DFT results

compound  case  method  remark  0 K bond dissociation energy [eV]
gas-phase dissociation InMe2(CH2Ph) → InMe2 + CH2Ph  -  B2GP-PLYP-D3(BJ)//ωB97X-D3(BJ)  not checked against measurements; spin-contaminated  2.40
gas-phase dissociation PhNHMe → C7H8N (SMILES C[N]c1ccccc1) + H  parent molecule: N-methylaniline  ωB97M-V//ωB97X-D3(BJ)  not checked against measurements  3.77